With transition-state theory on rev-vdW-DF2//r2SCAN+rVV10, we obtain for the reaction O-H* + WF6 → O-WF5* + HF at a full inhibitor layer of bis(dimethylamino)dimethylsilane (bound by SiMe2(NMe2)2 + H* → SiC4H12N* + C2H7N; 2.1 per nm²), less one molecule per cell, on a-SiO₂ slab with 4.1 surface OH per nm² (1.45 nm² supercell, gas pressure 10 Pa) (remark: not checked against measurements; one patch of a glass that a learned potential made; the reference layer relaxed to a lower form; the slab has a lower form; with estimated vibrations) a log10 of the site-normalized net reaction rate in s⁻¹ at 250 °C, with competing channels neglected of -8.3, a log10 of the site-normalized net reaction rate in s⁻¹ at 400 °C, with competing channels neglected of -6.6 and a log10 of the site-normalized net reaction rate in s⁻¹ at 550 °C, with competing channels neglected of -5.5.